First-principles data

crystal	space group	case	theory	result
cubic Cs₂AgBiCl₆	-	-0.8% biaxial strain parallel to (001)	r2SCAN	energy relative to the unstrained cell 0.649 meV/atom; mean in-plane stress, positive in tension -0.425 GPa
1T-HfSe2	P-3m1	+1.6% uniaxial strain along [1-100]	LDA	energy relative to the unstrained cell 1.905 meV/atom; uniaxial stress, positive in tension 1.889 GPa
double perovskite LiLa₂NbO₆	-	+1.5% shear, axes [001] and [010]	r2SCAN	energy relative to the unstrained cell 0.609 meV/atom; shear stress 1.008 GPa
Ni₆In₅Sn	R32	+2.25% shear, axes [0001] and [11̄00]	PET-OMAD-S (machine-learned potential)	energy relative to the unstrained cell 1.579 meV/atom; shear stress 1.314 GPa
BaSr₂CaTe₄	P2/m	+1% biaxial strain parallel to (100)	r2SCAN	energy relative to the unstrained cell 1.366 meV/atom; mean in-plane stress, positive in tension 0.569 GPa
Si₃Ge₂Sn	I4̄m2	-3.6% [001] uniaxial strain	LDA	energy relative to the unstrained cell 8.291 meV/atom; uniaxial stress, positive in tension -3.018 GPa
zinc blende BeTe	-	+0.75% [001] uniaxial strain	TM	energy relative to the unstrained cell 0.296 meV/atom; uniaxial stress, positive in tension 0.582 GPa
orthorhombic Bi₂SiO₅	Cmc2₁	-2% [100] uniaxial strain	PET-OMAD-S+D3(BJ) (machine-learned potential)	energy relative to the unstrained cell 1.617 meV/atom; uniaxial stress, positive in tension -1.882 GPa
Au	Fm-3m	+1% uniaxial strain along [110]	EAM (force field)	energy relative to the unstrained cell 0.457 meV/atom; uniaxial stress, positive in tension 0.796 GPa
TiO2(B)	C2/m	+0.5% uniaxial strain along [001]	PET-OMAD-S (machine-learned potential)	energy relative to the unstrained cell 0.173 meV/atom; uniaxial stress, positive in tension 0.964 GPa
MgCu₂SiSe₄	Pmn2₁	-1.2% [010] uniaxial strain	PBEsol	energy relative to the unstrained cell 0.628 meV/atom; uniaxial stress, positive in tension -0.775 GPa
BeHF	I212121	-1% biaxial strain in the (100) plane	PBEsol	energy relative to the unstrained cell 0.413 meV/atom; mean in-plane stress, positive in tension -0.637 GPa
In₅N₂P₂As	R3m	+0.8% biaxial strain parallel to (0001)	PET-MAD-S 1.6 (machine-learned potential)	energy relative to the unstrained cell 1.177 meV/atom; mean in-plane stress, positive in tension 1.123 GPa
RhSn₂	I4/mcm	+1% biaxial strain parallel to (001)	MACE-MPA-0 (machine-learned potential)	energy relative to the unstrained cell 2.892 meV/atom; mean in-plane stress, positive in tension 2.262 GPa
Lu2BiAsO8	C2	-2.4% biaxial strain in the (001) plane	PBEsol	energy relative to the unstrained cell 11.23 meV/atom; mean in-plane stress, positive in tension -6.485 GPa
Ta₃Pd₂	I4/mmm	+1% biaxial strain parallel to (001)	EAM (force field)	energy relative to the unstrained cell 1.285 meV/atom; mean in-plane stress, positive in tension 1.196 GPa